At the r2SCAN+rVV10 level, amorphous Hf-Ta-Lu-O (cation ratio Hf:Ta:Lu = 46:38:16) (remark: a learned potential made the glass) shows a mass per unit volume of 8.723 g/cm3, an E-modulus of 119 GPa, an avg. CN of cations of 6.14, a mean bond length of 2.079 Å and a formation energy relative to the pure elements of -3.45 eV/atom.
At the r2SCAN+rVV10 level, amorphous Se-Ge-In-As (36 at.% Ge, 9 at.% In and 6 at.% As, balance Se) (remark: a learned potential made the glass) shows a mass per unit volume of 4.919 g/cm3, an E-modulus of 30.4 GPa, an average coordination number of 3.11, a mean bond length of 2.522 Å and a formation energy relative to the pure elements of -0.204 eV/atom.
According to r2SCAN+rVV10, amorphous Nb-Al-La-O (cation ratio Nb:Al:La = 37:35:28) (remark: a learned potential made the glass) has a mass per unit volume of 4.854 g/cm3, an E-modulus of 99.1 GPa, an avg. CN of cations of 5.80, a mean bond length of 2.127 Å and a formation energy relative to the pure elements of -3.26 eV/atom.
At the r2SCAN+rVV10 level, amorphous Ge24Sb20Se56 (remark: a learned potential made the glass) shows a mass per unit volume of 4.837 g/cm3, an E-modulus of 20.8 GPa, an average coordination number of 2.71, a mean bond length of 2.518 Å and a formation energy relative to the pure elements of -0.160 eV/atom.
At the r2SCAN level, amorphous W-B-Co (39 at.% B and 11 at.% Co, balance W) (remark: a learned potential made the glass) shows a mass per unit volume of 14.83 g/cm3, an average coordination number of 11.3, a mean bond length of 2.529 Å and a formation energy relative to the pure elements of 0.0188 eV/atom.
According to a learned potential, amorphous S-Sb-Se-Ge-Ga (24 at.% Sb, 19.6 at.% Se, 11.5 at.% Ge and 10 at.% Ga, balance S) has a density (d) of 4.373 g/cm3, a total atomic number density of 36.98 atoms/nm³ and an average coordination number of 2.853.
At the r2SCAN+rVV10 level, amorphous Zn-W-Ge-O (cation ratio Zn:W:Ge = 69:20:11) (remark: a learned potential made the glass) shows a mass per unit volume of 5.725 g/cm3, an E-modulus of 67.4 GPa, an avg. CN of cations of 4.47, a mean bond length of 1.931 Å and a formation energy relative to the pure elements of -1.81 eV/atom.
According to r2SCAN+rVV10, amorphous Al67Si17Zr16 oxide (remark: a learned potential made the glass) has a mass per unit volume of 3.549 g/cm3, an E-modulus of 141 GPa, an avg. CN of cations of 4.83, a mean bond length of 1.859 Å and a formation energy relative to the pure elements of -3.24 eV/atom.